compound, symmetry, system, theory, remark, result
ZnHgGe2P3As, P1, -, DFT (LDA), -, CBM effective mass 0.05 m0
polonium (Po), #166, "(10-11)-oriented surface, thickness t = 13.1 Å", DFT-PBEsol, -, surface energy 0.24 J/m^2
VRh2Ga, I4/mmm, "(100) surface, 7.8 Å film", DFT (LDA), doubtful: it includes the strain energy of another functional's geometry, surface energy 2.64 J/m^2
Pd3InSn, C2/m, "(100) surface, 14.6 Å film", DFT-HSE06, -, density of states N(E) averaged over approximately EF ± 0.2 eV 0.282 states/eV per atom
Rh₂B(010), #62, thickness t = 3.8 Å, r²SCAN+D3(BJ), -, surface energy 2.31 J/m^2
Cs₂K₄I₅Br, #38, -, DFT-r2SCAN, -, hole effective mass (harmonic mean over directions) 1.276 m0; formation energy referenced to the I4/mmm phases of CsK₂Br₃ and CsK₂I₃ 9.989 meV atom⁻¹
Fe4PdPtB4, P4/m, -, DFT-HSE06, -, calculated energy band gap 0.00 eV
SrMgAg₂In₂, #164, -, DFT-PBEsol, -, heat of formation -0.30 eV/atom
Cs₂Ga₂P₂O, #12, -, DFT-PBEsol, doubtful, "average high-frequency dielectric constant 6.540; n_avg (long-wavelength limit, mean over directions) 2.557"
Ti₃Mo, #225, -, PET-OMat-S (machine-learned potential), doubtful: the cell and its end members may not have kept one structure, mixing energy relative to Mo and Ti in the Im-3m structure -75.10 meV atom⁻¹
Y2PtAs2, -, "(11-20) film, about 8 Å thick (on the ordered crystal's own axes), with Ni for the outermost Pt", DFT-r2SCAN, -, EA 3.50 eV
CuNi₂GeO₆, #146, -, DFT-PBEsol, -, density of states N(E) averaged over approximately EF ± 0.4 eV 0.697 states/eV per atom; spin polarization near EF 0.17 %; highest spin moment of any atom 0.834 μB
CuAsTe₃(100), #36, thickness t = 8.5 Å, DFT-r2SCAN, -, surface energy 0.14 J/m^2
Mg₂Ni₄C(001), #141, thickness t = 16.8 Å, BLYP, -, density of states N(E) averaged over approximately EF ± 0.2 eV 0.636 states/eV per atom
GaSBr, #31, "sheet, 3-layer slab", rVV10, -, cleaving energy 0.31 J/m^2
LaNiBN(100), #129, thickness t = 7.4 Å, DFT-PBEsol, doubtful, density of states N(E) averaged over approximately EF ± 0.2 eV 0.487 states/eV per atom